Computed values

interstitial H atom near the interface of a SiO2 layer on Si(111), z = 0.1 Å into a-SiO2 (z = 0 at interface 1), nearest bonded atoms 2 Si at q = +1 and 1 Si at q = -1 | r²SCAN (remark: one site in one model; a metastable level in HSE06; the same calculation in HSE06 missed its lab check) | transition level above valence band of Si (+1/0): 0.42 eV | transition level above valence band of Si (0/-1): 0.48 eV
Si vacancy near the interface in a HfO2/SiO2/Si(110) stack, 2.7 Å into the Si from interface 4, the lower (110) face of Si against SiO2, at a site bonded to 4 Si | TASK (remark: one site in one model; the same calculation in HSE06 missed its lab check) | transition level above valence band of Si (-1/-2): 1.00 eV